Calculated properties

Formula  Space group  Functional  ΔEf [eV atom⁻¹]
HgAu2SiTe4  P-4  r²SCAN+rVV10  -0.03